First-principles data

r²SCAN run on CoV2Hf in P21/m finished: formation energy per atom = -0.15 eV/atom
r2SCAN+rVV10 run on Y4As2Se3 in C2/m finished: formation energy per atom = -2.02 eV/atom
r2SCAN+rVV10 run on Sc3BiO6 in R-3, NM calculation finished: formation energy per atom = -3.20 eV/atom
r²SCAN run on CaCl2-type PtO2 finished: formation energy per atom = -0.62 eV/atom [measured: PtO2 (phase not stated): formation enthalpy = -0.46287 eV/atom (298 K)]
r²SCAN run on Li2SrCr2Se5 in C2/m finished: formation energy per atom = -1.28 eV/atom
r²SCAN run on Fe3SeS2 in P-62m finished: formation energy per atom = -0.42 eV/atom
r2SCAN+rVV10 run on SnBi2O4 in P-1 finished: formation energy per atom = -1.43 eV/atom
r²SCAN run on Sn2ZnV2 in P4/nmm finished: formation energy per atom = 0.03 eV/atom
r2SCAN+rVV10 run on VPtSbS6 in P21/m finished: formation energy per atom = -0.48 eV/atom
r²SCAN run on PbMgTb in I4/mmm finished: formation energy per atom = -0.58 eV/atom
r²SCAN run on Ag3B2 in P-1 finished: formation energy per atom = 0.10 eV/atom
r2SCAN+rVV10 run on AlSi2Bi in P1 finished: formation energy per atom = 0.08 eV/atom
r2SCAN+rVV10 run on AlPO4-20 finished: formation energy per atom = -2.85 eV/atom [measured: AlPO4 (phase not stated): formation enthalpy = -1733.8 kJ/mol (single crystal, 298 K)]
r²SCAN run on Mg2RuO4 in P4122 finished: formation energy per atom = -2.17 eV/atom
r2SCAN+U+rVV10 run on Cu4GeSi3O12 in Pmm2 finished: formation energy per atom = -1.97 eV/atom
r²SCAN run on Ni2FeCr in I4/mmm finished: formation energy per atom = 0.00 eV/atom